Simulation summary

When Hf3GeB [Cmcm] is calculated with r2SCAN, the electric field gradient Vzz at Ge is 2.15 ×10²¹ V/m², the Ge-site field-gradient asymmetry parameter is 0.30, the abs(CQ) for Ge is 10.2 MHz, the highest ν_NQR(Ge) is 1.69 MHz, the electric field gradient Vzz at B is 0.43 ×10²¹ V/m² and the B-site field-gradient asymmetry parameter is 0.19. We ran r2SCAN+U on DyNi(SO4)(OH)3 [Pnma] and found that its mean Bader basin volume V_Bader of Dy is 13.3 Å3, its mean Bader basin volume V_Bader of Ni is 8.8 Å3, its mean Bader basin volume V_Bader of H is 1.9 Å3, its mean Bader basin volume V_Bader of S is 3.5 Å3 and its mean Bader basin volume V_Bader of O is 14.0 Å3. When V2MnNiIr2Al2 [P-4m2] is calculated with r2SCAN, the on-site magnetic moment m_V is 1.15 μ_B, the on-site magnetic moment m_Mn is -2.87 μ_B and the on-site magnetic moment m_Ni is 0.64 μ_B. When ScPSe3S [P-1] is calculated with r2SCAN+rVV10, the electric field gradient Vzz at S is 16.5 ×10²¹ V/m², the S-site field-gradient asymmetry parameter is 0.14, the abs(CQ) for S is 27.7 MHz and the highest ν_NQR(S) is 13.9 MHz. We ran r2SCAN on SrPdAu2Ge [Imm2] and found that its interband contribution to ε2 at 3 eV is 7.4 and its interband contribution to ε2 at 5 eV is 4.7. We ran r2SCAN on Y3HfIr4 [P4/mmm] and found that its spectral reflectance R(λ) at 450 nm is 36 %, its spectral reflectance R(λ) at 550 nm is 47 %, its spectral reflectance R(λ) at 633 nm is 59 % and its spectral reflectance R(λ) at 650 nm is 60 %. When Mg3IrPd2Sn3 [P-62m] is calculated with r2SCAN, the unscreened free-carrier plasma energy ħω_p is 4.37 eV, the lowest principal unscreened plasma frequency is 4.19 eV, the lowest plasmon energy ħω_pl is 12.61 eV, the −ε1/ε2 at 633 nm is 0.36, the percentage of solar radiation absorbed by an opaque slab is 39 % and the visible light transmittance of a 10 nm film is 30 %. When Fr2KCu2Cl6 [C2/m] is calculated with r2SCAN+rVV10, the ωp is 0.63 eV, the √⟨v_F²⟩ is 0.78 ×10⁵ m/s, the λ × ρ0 is 105 ×10⁻¹⁶ Ω m², the ħω_p,min is 0.11 eV, the maximum plasma frequency is 1.05 eV and the figure of merit ρλ along the optimal transport axis is 38.7 ×10⁻¹⁶ Ω m². We ran r2SCAN on LiBa2AlGe2 [Ibam] and found that its DOS at the Fermi level is 0.071 per eV per atom. We ran r2SCAN on Sc3Ni4Al2 [C2/m] and found that its spectral reflectance R(λ) at 450 nm is 47 %, its spectral reflectance R(λ) at 550 nm is 53 %, its spectral reflectance R(λ) at 633 nm is 54 % and its spectral reflectance R(λ) at 650 nm is 54 %. When C15H17BrO3S [P-1] is calculated with r2SCAN+rVV10, the S 3p orbital occupancy per atom is 1.6, the centroid of the occupied S 3p PDOS (E_VBM = 0) is -7.02 eV, the Br 4p orbital occupancy per atom is 5.0 and the centroid of the occupied Br 4p PDOS (E_VBM = 0) is -2.34 eV. We ran r2SCAN+U on CoAuO2 [R-3m] and found that its electron density-of-states effective mass is 2.7 m_e, its effective density of states in the conduction band at 300 K is 1.1e+20 per cm³, its energy offset of the second conduction band from the first is 1.46 eV, its valence-band hole effective mass is 0.58 m_e, its hole DOS effective mass is 2.4 m_e and its effective DOS Nv (T = 300 K) is 9.5e+19 per cm³. When KLiThBr6 [P-31c] is calculated with r2SCAN+rVV10, the mean Bader basin volume V_Bader of K is 22.0 Å3, the mean Bader basin volume V_Bader of Li is 4.0 Å3, the mean Bader basin volume V_Bader of Th is 21.3 Å3 and the mean Bader basin volume V_Bader of Br is 42.8 Å3. When C18H14N4 [P-1] is calculated with r2SCAN+SOC, the r²SCAN bandgap including SOC is 3.02 eV. We ran r2SCAN+rVV10 on SrCa3Ni [P-1] and found that its μ_0M_s is 0.012 T and its Fermi-level spin polarization is 5 %. We ran r2SCAN+U on SrAg2CrF8 [P2/m] and found that its electric field gradient Vzz at Cr is 1.39 ×10²¹ V/m², its Cr-site field-gradient asymmetry parameter is 0.17, its abs(CQ) for Cr is 5.03 MHz and its highest ν_NQR(Cr) is 2.53 MHz. We ran r2SCAN on NiAgZn4 [C2/m] and found that its λ at the reflectance dip is 570 nm and its reflectance at the dip minimum is 56 %. We ran r2SCAN on LaBiO2Se [P2_1/m] and found that its electron density-of-states effective mass is 2.6 m_e, its effective density of states in the conduction band at 300 K is 1e+20 per cm³, its energy offset of the second conduction band from the first is 0.00 eV, its valence-band hole effective mass is 1.2 m_e, its hole DOS effective mass is 3.2 m_e and its effective DOS Nv (T = 300 K) is 1.4e+20 per cm³. When AgTa2F11 [Ibam] is calculated with r2SCAN, the electron effective mass m* is 5.20 m_e. We ran r2SCAN+rVV10 on NaGa3Te5 [R32] and found that its calculated min. direct gap is 1.48 eV and its calculated Eg^SOC is 1.22 eV. We ran r2SCAN on NaCaAlF6·H2O [C2/c] and found that its electron density-of-states effective mass is 0.56 m_e, its effective density of states in the conduction band at 300 K is 1e+19 per cm³, its energy offset of the second conduction band from the first is 1.58 eV, its valence-band hole effective mass is 12 m_e, its hole DOS effective mass is 11 m_e and its effective DOS Nv (T = 300 K) is 8.6e+20 per cm³. When EuB5O7F3 [Cmc2_1] is calculated with r2SCAN, the elastic tensor component C44 is 13.4 GPa, the elastic tensor component C55 is 96.4 GPa and the elastic tensor component C66 is 12.1 GPa. When Ca2AgBi [P4/mmm] is calculated with r2SCAN+rVV10, the ωp is 3.23 eV, the √⟨v_F²⟩ is 6.37 ×10⁵ m/s, the λ × ρ0 is 32.7 ×10⁻¹⁶ Ω m², the ħω_p,min is 2.52 eV, the maximum plasma frequency is 4.31 eV and the figure of merit ρλ along the optimal transport axis is 19.1 ×10⁻¹⁶ Ω m². We ran r2SCAN on ZrMoAl [Imma] and found that its mean Bader basin volume V_Bader of Zr is 15.9 Å3, its mean Bader basin volume V_Bader of Mo is 23.8 Å3 and its mean Bader basin volume V_Bader of Al is 13.9 Å3.